Q: What does HSE06 give for MnCrF6 [No. 148] (cell parameters taken from CdCrF6)?
A: The net moment is 0.9 μB per atom.

Task: estimate the PBEsol result for Ni5GaP [No. 123] (ε_biax = +1.6% in the (100) plane).
Answer: density of states within about 0.2 eV of the Fermi level 0.188 states/eV per atom, energy relative to the unstrained cell 5.276 meV/atom and mean in-plane stress, positive in tension 4.559 GPa

Task: estimate the PBEsol+SOC result for CaMg2AgSi [No. 107].
Answer: density of states within about 0.2 eV of the Fermi level 0.422 states/eV per atom

Task: estimate the r²SCAN result for ScGa2AlN4 [No. 82].
Answer: density 4.665 g/cm³, mean distance to the nearest neighbour 1.940 Å, lattice constant a 4.563 Å, lattice constant c 9.143 Å and mean distance from the Sc site to its 4 nearest neighbours 2.079 Å

Task: estimate the rev-vdW-DF2 result for TaPtS2Te2 [No. 10].
Answer: density of states within about 0.2 eV of the Fermi level 0.546 states/eV per atom

Q: What does GW (G0W0 from PBE) give for AlGaN2 [No. 156] (uniaxially strained by +2.4% along [0001], zero transverse strain)?
A: The computed smallest direct gap is 3.986 eV.

Task: estimate the rev-vdW-DF2 result for Hf4SiC5 [No. 160].
Answer: density of states within about 0.2 eV of the Fermi level 0.531 states/eV per atom

Q: What does PBEsol give for La2CoIr3B4C2 [No. 21]?
A: The volume is 13 Å³ per atom.

Q: What does PBEsol give for AuNiPd2 [No. 156]?
A: The density is 13.58 g/cm³, the mean distance to the nearest neighbour is 2.622 Å, the lattice constant a is 2.752 Å, the lattice constant c is 8.732 Å and the mean distance from the Pd site to its first shell of neighbours is 2.730 Å.

Q: What does HSE06+D3 give for C4H12Br4FeAs [No. 216] (shear strain of +3% between the [001] and [110] directions)?
A: The largest spin moment on one atom is 3.949 μB, the energy relative to the unstrained cell is 0.171 meV/atom and the shear stress is 0.111 GPa.

Task: estimate the optB88-vdW result for Nb3Cr [No. 123] (remark: doubtful: it includes the strain energy of another functional's geometry).
Answer: energy relative to the C2/m structure -16.54 meV/atom

Task: estimate the SOGGA11 result for Ca6SnSiO2 [P4/mmm] (+1.2% biaxial strain in the (110) plane).
Answer: energy relative to the unstrained cell 1.457 meV/atom and mean in-plane stress, positive in tension 1.146 GPa

Task: estimate the PET-OMat-S (machine-learned potential) result for Co3PtPdNi7 [No. 69].
Answer: lowest optical phonon at the zone centre (negative if imaginary) 78.67 cm⁻¹

Task: estimate the RPA@r2SCAN result for CoMoAs2 [No. 194].
Answer: energy of formation -0.3 eV per atom

Task: estimate the PBEsol result for Ni4Cu5Ru3 [No. 156].
Answer: density of states within about 0.4 eV of the Fermi level 1.216 states/eV per atom, spin polarisation near the Fermi level -2.04 % and largest spin moment on one atom 1.046 μB

Q: What does PBEsol give for Cu8Ga [No. 139] (uniaxially strained by +1% along [001])?
A: The volume is 12 Å³ per atom.